With HSE06 ΔSCF on r²SCAN geometries, we obtain for a metal with a share of the trapped electrons at interstitial H (charge -1; with two electrons trapped on metals) in amorphous In-Ga-O with In:Ga = 1:5 (remark: not checked against measurements; a learned potential made the glass; without the cell's charged background, about 0.2 eV higher per unit of positive charge; some sites may ionize in a larger cell; some sites aren't minima in HSE06; most sites include a lasting rearrangement of the glass; most sites are probably less stable than at charge +1) a site-averaged Ga 2p CLS (35 Ga sites, site BE minus mean Ga BE in the defect-free film) of -0.56 eV, a Ga 2p BE shift vs. the defect-free film's Ga mean (lowest of 35 Ga sites) of -1.59 eV, a maximum ΔEB(Ga 2p) over 35 Ga-occupied sites, referenced to the mean for Ga in the defect-free film of -0.10 eV, a Ga 2p ⟨ΔEb⟩ over the 32 sites with bonds to 3 O (zero at the mean Ga binding energy of the film without defects) of -0.57 eV and a Ga 2p ⟨ΔEb⟩ over the 3 sites with bonds to 4 O (zero at the mean Ga binding energy of the film without defects) of -0.42 eV.
Calculations on a C atom (in C5H12AlO; bonded to H, O and 2 C) of reacted AlMe2(OiPr) (split into C5H12AlO (on Ta) and H (on Ta)) on clean (110) surface of tantalum (adsorbed at a surface density of 0.81 × 10¹⁴ per cm²) with PBEsol ΔSCF on r²SCAN+rVV10 geometries (remark: not checked against measurements; other products may be lower) yield a core-level C 1s binding-energy shift (relative to C bonded to H, O and 2 C in gaseous AlMe2(OiPr), after adding the adsorbate-free surface's work function) of -0.37 eV.